Calculated properties

Within AMSET without the carriers' screening of phonons (r²SCAN's bands fitted to HSE06's, with spin-orbit coupling), MgB4 (magnesium tetraboride) [Pnma, #62] is found to have a mobility of holes at 900 K by AMSET of 38 cm²/(V s), a peak power factor with holes at 900 K by AMSET of 9.2 μW/(cm K²), a Seebeck coefficient with 10¹⁹ holes per cm³ at 900 K by AMSET of 294 μV/K, a peak figure of merit with holes at 900 K for an assumed lattice of 0.54, a mobility of holes at 900 K by AMSET along the second-best axis of 22 cm²/(V s) and a rate at which polar phonons scatter holes in the pure crystal at 900 K of 147.0 per ps. Within AMSET without the carriers' screening of phonons (r²SCAN's bands fitted to HSE06's, with spin-orbit coupling), Ag7Te2Br3 [Cmc21, #36] is found to have a mobility of holes at 900 K by AMSET of 1 cm²/(V s), a peak power factor with holes at 900 K by AMSET of 3.2 μW/(cm K²), a Seebeck coefficient with 10¹⁹ holes per cm³ at 900 K by AMSET of 535 μV/K, a peak figure of merit with holes at 900 K for an assumed lattice of 0.25, a mobility of holes at 900 K by AMSET along the second-best axis of 1 cm²/(V s) and a rate at which polar phonons scatter holes in the pure crystal at 900 K of 589.3 per ps. Within AMSET without the carriers' screening of phonons (r²SCAN's bands fitted to HSE06's, with spin-orbit coupling), GeBr2F2 [C2/c, #15] is found to have a mobility of holes at 900 K by AMSET of 0.0 cm²/(V s), a peak power factor with holes at 900 K by AMSET of 1.1 μW/(cm K²), a Seebeck coefficient with 10¹⁹ holes per cm³ at 900 K by AMSET of 636 μV/K, a peak figure of merit with holes at 900 K for an assumed lattice of 0.10, a mobility of holes at 900 K by AMSET along the second-best axis of 0.0 cm²/(V s) and a rate at which polar phonons scatter holes in the pure crystal at 900 K of 1117.3 per ps. ordered Ge0.5Si0.5S2 [I-4, #82] was studied in AMSET without the carriers' screening of phonons (r²SCAN's bands fitted to HSE06's, with spin-orbit coupling), where its mobility of holes at 900 K by AMSET equals 1 cm²/(V s), its peak power factor with holes at 900 K by AMSET equals 7.3 μW/(cm K²), its Seebeck coefficient with 10¹⁹ holes per cm³ at 900 K by AMSET equals 626 μV/K, its peak figure of merit with holes at 900 K for an assumed lattice equals 0.58, its mobility of holes at 900 K by AMSET along the second-best axis equals 1 cm²/(V s) and its rate at which polar phonons scatter holes in the pure crystal at 900 K equals 517.8 per ps. Within AMSET without the carriers' screening of phonons (r²SCAN's bands fitted to HSE06's, with spin-orbit coupling), Tl2MgSiTe4 [I-42m] is found to have a mobility of holes at 900 K by AMSET of 3 cm²/(V s), a peak power factor with holes at 900 K by AMSET of 3.8 μW/(cm K²), a Seebeck coefficient with 10¹⁹ holes per cm³ at 900 K by AMSET of 441 μV/K, a peak figure of merit with holes at 900 K for an assumed lattice of 0.28, a mobility of holes at 900 K by AMSET along the second-best axis of 4 cm²/(V s) and a rate at which polar phonons scatter holes in the pure crystal at 900 K of 595.9 per ps. Within AMSET without the carriers' screening of phonons (r²SCAN's bands fitted to HSE06's, with spin-orbit coupling), ZrGeO3 [R-3] is found to have a mobility of holes at 900 K by AMSET of 4 cm²/(V s), a peak power factor with holes at 900 K by AMSET of 2.2 μW/(cm K²), a Seebeck coefficient with 10¹⁹ holes per cm³ at 900 K by AMSET of 375 μV/K, a peak figure of merit with holes at 900 K for an assumed lattice of 0.18, a mobility of holes at 900 K by AMSET along the second-best axis of 5 cm²/(V s) and a rate at which polar phonons scatter holes in the pure crystal at 900 K of 490.0 per ps. Within AMSET without the carriers' screening of phonons (r²SCAN's bands fitted to HSE06's, with spin-orbit coupling), Sr2CaBN3 [P4/mmm, #123] is found to have a mobility of holes at 900 K by AMSET of 2 cm²/(V s), a peak power factor with holes at 900 K by AMSET of 3.9 μW/(cm K²), a Seebeck coefficient with 10¹⁹ holes per cm³ at 900 K by AMSET of 493 μV/K, a peak figure of merit with holes at 900 K for an assumed lattice of 0.30, a mobility of holes at 900 K by AMSET along the second-best axis of 3 cm²/(V s) and a rate at which polar phonons scatter holes in the pure crystal at 900 K of 964.3 per ps. AgZn2InS4 [I-42m, #121] was studied in AMSET without the carriers' screening of phonons (r²SCAN's bands fitted to HSE06's, with spin-orbit coupling), where its mobility of holes at 900 K by AMSET equals 5 cm²/(V s), its peak power factor with holes at 900 K by AMSET equals 13.7 μW/(cm K²), its Seebeck coefficient with 10¹⁹ holes per cm³ at 900 K by AMSET equals 538 μV/K, its peak figure of merit with holes at 900 K for an assumed lattice equals 0.80, its mobility of holes at 900 K by AMSET along the second-best axis equals 5 cm²/(V s) and its rate at which polar phonons scatter holes in the pure crystal at 900 K equals 319.3 per ps. La3BiS6 [P21/m, #11] (temperature: 900, bands: hse06, carriers: holes, doping: 19) was studied in AMSET without the carriers' screening of phonons (r²SCAN's bands fitted to HSE06's, with spin-orbit coupling), where its mobility of holes at 900 K by AMSET equals 1 cm²/(V s), its mobility of holes at 900 K by AMSET along the second-best axis equals 2 cm²/(V s), its share of polar phonons in the pure crystal's scattering of holes at 900 K equals 97 %, its rate at which polar phonons scatter holes in the pure crystal at 900 K equals 723.8 per ps, its mobility with 10¹⁹ holes per cm³ at 900 K by AMSET equals 1 cm²/(V s) and its conductivity with 10¹⁹ holes per cm³ at 900 K by AMSET equals 2 S/cm. Mg2ZnSe2S [Cmc21] was studied in AMSET without the carriers' screening of phonons (r²SCAN's bands fitted to HSE06's, with spin-orbit coupling), where its mobility of holes at 900 K by AMSET equals 2 cm²/(V s), its peak power factor with holes at 900 K by AMSET equals 5.4 μW/(cm K²), its Seebeck coefficient with 10¹⁹ holes per cm³ at 900 K by AMSET equals 513 μV/K, its peak figure of merit with holes at 900 K for an assumed lattice equals 0.40, its mobility of holes at 900 K by AMSET along the second-best axis equals 2 cm²/(V s) and its rate at which polar phonons scatter holes in the pure crystal at 900 K equals 407.3 per ps. Within AMSET without the carriers' screening of phonons (r²SCAN's bands fitted to HSE06's, with spin-orbit coupling), ordered Mg0.5Zn0.5S [Pna21, #33] (temperature: 900, bands: hse06, carriers: holes, doping: 19) is found to have a mobility of holes at 900 K by AMSET of 2 cm²/(V s), a mobility of holes at 900 K by AMSET along the second-best axis of 2 cm²/(V s), a share of polar phonons in the pure crystal's scattering of holes at 900 K of 93 %, a rate at which polar phonons scatter holes in the pure crystal at 900 K of 472.6 per ps, a mobility with 10¹⁹ holes per cm³ at 900 K by AMSET of 2 cm²/(V s) and a conductivity with 10¹⁹ holes per cm³ at 900 K by AMSET of 3 S/cm. NaBeAs [P63/mmc, #194] (temperature: 900, bands: hse06, carriers: holes, doping: 19) was studied in AMSET without the carriers' screening of phonons (r²SCAN's bands fitted to HSE06's, without spin-orbit coupling), where its mobility of holes at 900 K by AMSET equals 13 cm²/(V s), its mobility of holes at 900 K by AMSET along the second-best axis equals 19 cm²/(V s), its share of polar phonons in the pure crystal's scattering of holes at 900 K equals 92 %, its rate at which polar phonons scatter holes in the pure crystal at 900 K equals 232.1 per ps, its mobility with 10¹⁹ holes per cm³ at 900 K by AMSET equals 12 cm²/(V s) and its conductivity with 10¹⁹ holes per cm³ at 900 K by AMSET equals 19 S/cm. Within AMSET, without screening, in r²SCAN with spin-orbit coupling, CuZn2GaTe4 [I-42m, #121] (temperature: 900, carriers: holes, doping: 19) is found to have a mobility of holes at 900 K by AMSET of 29 cm²/(V s), a Seebeck coefficient with 10¹⁹ holes per cm³ at 900 K by AMSET of 425 μV/K and a peak power factor with holes at 900 K by AMSET of 21.7 μW/(cm K²). MgIn2SnAs4 [I-42m, #121] was studied in AMSET without the carriers' screening of phonons (r²SCAN's bands fitted to HSE06's, with spin-orbit coupling), where its mobility of holes at 900 K by AMSET equals 34 cm²/(V s), its peak power factor with holes at 900 K by AMSET equals 37.6 μW/(cm K²), its Seebeck coefficient with 10¹⁹ holes per cm³ at 900 K by AMSET equals 449 μV/K, its peak figure of merit with holes at 900 K for an assumed lattice equals 1.42, its mobility of holes at 900 K by AMSET along the second-best axis equals 33 cm²/(V s) and its rate at which polar phonons scatter holes in the pure crystal at 900 K equals 76.0 per ps. wurtzite cadmium sulphide (temperature: 900, bands: hse06, carriers: holes, doping: 19) was studied in AMSET without the carriers' screening of phonons (r²SCAN's bands fitted to HSE06's, with spin-orbit coupling), where its mobility of holes at 900 K by AMSET equals 4 cm²/(V s), its mobility of holes at 900 K by AMSET along the second-best axis equals 4 cm²/(V s), its share of polar phonons in the pure crystal's scattering of holes at 900 K equals 94 %, its rate at which polar phonons scatter holes in the pure crystal at 900 K equals 371.5 per ps, its mobility with 10¹⁹ holes per cm³ at 900 K by AMSET equals 3 cm²/(V s) and its conductivity with 10¹⁹ holes per cm³ at 900 K by AMSET equals 6 S/cm. Mg2ZnTe3 [Cc, #9] was studied in AMSET without the carriers' screening of phonons (r²SCAN's bands fitted to HSE06's, with spin-orbit coupling), where its mobility of holes at 900 K by AMSET equals 9 cm²/(V s), its peak power factor with holes at 900 K by AMSET equals 10.5 μW/(cm K²), its Seebeck coefficient with 10¹⁹ holes per cm³ at 900 K by AMSET equals 463 μV/K, its peak figure of merit with holes at 900 K for an assumed lattice equals 0.68, its mobility of holes at 900 K by AMSET along the second-best axis equals 9 cm²/(V s) and its rate at which polar phonons scatter holes in the pure crystal at 900 K equals 217.4 per ps. Mg3ZnTe4 [P-43m] was studied in AMSET without the carriers' screening of phonons (r²SCAN's bands fitted to HSE06's, with spin-orbit coupling), where its mobility of holes at 900 K by AMSET equals 7 cm²/(V s), its peak power factor with holes at 900 K by AMSET equals 11.4 μW/(cm K²), its Seebeck coefficient with 10¹⁹ holes per cm³ at 900 K by AMSET equals 482 μV/K, its peak figure of merit with holes at 900 K for an assumed lattice equals 0.68, its mobility of holes at 900 K by AMSET along the second-best axis equals 7 cm²/(V s) and its rate at which polar phonons scatter holes in the pure crystal at 900 K equals 256.4 per ps. Within AMSET without the carriers' screening of phonons (r²SCAN's bands fitted to HSE06's, with spin-orbit coupling), pyrite-type MgSe2 (temperature: 900, bands: hse06, carriers: holes, doping: 19) is found to have a mobility of holes at 900 K by AMSET of 6 cm²/(V s), a mobility of holes at 900 K by AMSET along the second-best axis of 6 cm²/(V s), a share of polar phonons in the pure crystal's scattering of holes at 900 K of 97 %, a rate at which polar phonons scatter holes in the pure crystal at 900 K of 301.2 per ps, a mobility with 10¹⁹ holes per cm³ at 900 K by AMSET of 5 cm²/(V s) and a conductivity with 10¹⁹ holes per cm³ at 900 K by AMSET of 9 S/cm. Mg2TaN3 [Cmc21, #36] was studied in AMSET without the carriers' screening of phonons (r²SCAN's bands fitted to HSE06's, with spin-orbit coupling), where its mobility of holes at 900 K by AMSET equals 1 cm²/(V s), its peak power factor with holes at 900 K by AMSET equals 6.8 μW/(cm K²), its Seebeck coefficient with 10¹⁹ holes per cm³ at 900 K by AMSET equals 594 μV/K, its peak figure of merit with holes at 900 K for an assumed lattice equals 0.51, its mobility of holes at 900 K by AMSET along the second-best axis equals 1 cm²/(V s) and its rate at which polar phonons scatter holes in the pure crystal at 900 K equals 366.9 per ps. Within AMSET without the carriers' screening of phonons (r²SCAN's bands fitted to HSE06's, with spin-orbit coupling), MgCdZn2Te4 [I-4, #82] (temperature: 900, bands: hse06, carriers: holes, doping: 19) is found to have a mobility of holes at 900 K by AMSET of 14 cm²/(V s), a mobility of holes at 900 K by AMSET along the second-best axis of 14 cm²/(V s), a share of polar phonons in the pure crystal's scattering of holes at 900 K of 94 %, a rate at which polar phonons scatter holes in the pure crystal at 900 K of 176.5 per ps, a mobility with 10¹⁹ holes per cm³ at 900 K by AMSET of 13 cm²/(V s) and a conductivity with 10¹⁹ holes per cm³ at 900 K by AMSET of 20 S/cm. Within AMSET without the carriers' screening of phonons (r²SCAN's bands fitted to HSE06's, with spin-orbit coupling), Ga2SiS [I-42d, #122] (temperature: 900, bands: hse06, carriers: holes, doping: 19) is found to have a mobility of holes at 900 K by AMSET of 13 cm²/(V s), a mobility of holes at 900 K by AMSET along the second-best axis of 13 cm²/(V s), a share of polar phonons in the pure crystal's scattering of holes at 900 K of 87 %, a rate at which polar phonons scatter holes in the pure crystal at 900 K of 133.2 per ps, a mobility with 10¹⁹ holes per cm³ at 900 K by AMSET of 11 cm²/(V s) and a conductivity with 10¹⁹ holes per cm³ at 900 K by AMSET of 18 S/cm. ordered Mg0.8Zn0.2Se [Cmc21, #36] (temperature: 900, bands: hse06, carriers: holes, doping: 19) was studied in AMSET without the carriers' screening of phonons (r²SCAN's bands fitted to HSE06's, with spin-orbit coupling), where its mobility of holes at 900 K by AMSET equals 2 cm²/(V s), its mobility of holes at 900 K by AMSET along the second-best axis equals 2 cm²/(V s), its share of polar phonons in the pure crystal's scattering of holes at 900 K equals 93 %, its rate at which polar phonons scatter holes in the pure crystal at 900 K equals 390.3 per ps, its mobility with 10¹⁹ holes per cm³ at 900 K by AMSET equals 2 cm²/(V s) and its conductivity with 10¹⁹ holes per cm³ at 900 K by AMSET equals 3 S/cm. Within AMSET without the carriers' screening of phonons (r²SCAN's bands fitted to HSE06's, with spin-orbit coupling), MgBeSi2P4 [I-4, #82] is found to have a mobility of holes at 900 K by AMSET of 20 cm²/(V s), a peak power factor with holes at 900 K by AMSET of 41.7 μW/(cm K²), a Seebeck coefficient with 10¹⁹ holes per cm³ at 900 K by AMSET of 546 μV/K, a peak figure of merit with holes at 900 K for an assumed lattice of 1.82, a mobility of holes at 900 K by AMSET along the second-best axis of 20 cm²/(V s) and a rate at which polar phonons scatter holes in the pure crystal at 900 K of 84.2 per ps. Within AMSET without the carriers' screening of phonons (r²SCAN's bands fitted to HSE06's, with spin-orbit coupling), MgZn4Te5 [P3m1] is found to have a mobility of holes at 900 K by AMSET of 11 cm²/(V s), a peak power factor with holes at 900 K by AMSET of 10.1 μW/(cm K²), a Seebeck coefficient with 10¹⁹ holes per cm³ at 900 K by AMSET of 427 μV/K, a peak figure of merit with holes at 900 K for an assumed lattice of 0.59, a mobility of holes at 900 K by AMSET along the second-best axis of 15 cm²/(V s) and a rate at which polar phonons scatter holes in the pure crystal at 900 K of 165.8 per ps. Within AMSET without the carriers' screening of phonons (r²SCAN's bands fitted to HSE06's, with spin-orbit coupling), ordered In0.5Al0.5Sb [I-42d, #122] (temperature: 900, bands: hse06, carriers: holes, doping: 19) is found to have a mobility of holes at 900 K by AMSET of 89 cm²/(V s), a mobility of holes at 900 K by AMSET along the second-best axis of 86 cm²/(V s), a share of polar phonons in the pure crystal's scattering of holes at 900 K of 82 %, a rate at which polar phonons scatter holes in the pure crystal at 900 K of 39.3 per ps, a mobility with 10¹⁹ holes per cm³ at 900 K by AMSET of 69 cm²/(V s) and a conductivity with 10¹⁹ holes per cm³ at 900 K by AMSET of 110 S/cm.